## InGa2AlAs4 (Pmm2, no. 25), neutral As-on-In antisite defect, calculated in a cell of 32 atoms
DFT-HSE06 results
theoretical largest gap near E_F: 0.481 eV
theoretical ε(lowest unoccupied) − ε(highest occupied): 0.481 eV

## Mg2Ga5 (I4/mmm, no. 139)
optPBE-vdW results
DOS within ~0.4 eV of E_F: 0.273 states/eV per atom

## PdNi4, (110) film, about 8 Å thick ({210} on the underlying cubic axes), with Pt for the outermost Ni
HSEsol results
theoretical E_g: 0.0 eV

## MoFe2Pt3 (P4/mmm), (110) surface, 7.6 Å film
WC results
E_vac − E_F: 4.8 eV

## La6RhTe2 (P-62m, no. 189)
DFT-r2SCAN results
cell parameter a: 8.867 angstrom
lattice constant c: 4.078 angstrom

## beta-As2Te3 (R-3m), sheet, 1 layer
DFT (LDA) results
electron affinity χ: 4.4 eV

## (110)-oriented cubic ZnTe surface, 4.3 Å slab
DFT-r2SCAN results
surface formation energy: 0.3 J/m^2
experiment: surface energy = 0.56 J/m² ((110) face, fracture energy, fracture experiments)

## BaSrMg4 (F-43m, no. 216), neutral Ba self-interstitial, 24 atoms per supercell, pure elements as reference
DFT-HSE06 results
remark: doubtful: it includes the strain energy of another functional's geometry
E_f: 2.4 eV